Calculated properties

Q: What does HISS give for interstitial hydrogen near the SiO2-on-Si0.75Ge0.25(110) interface, Si0.75Ge0.25 strained to Si (2.2 Å from interface 1 inside Si0.75Ge0.25, charge-dependent bonding: 2 Si at +1, 1 Si at -1) (remark: one site in one model; shallow levels aren't counted)?
A: The stable charge with the Fermi level at the VBM of Si0.75Ge0.25 is 1 e and the stable charge with the Fermi level at the CBM of Si0.75Ge0.25 is -1 e.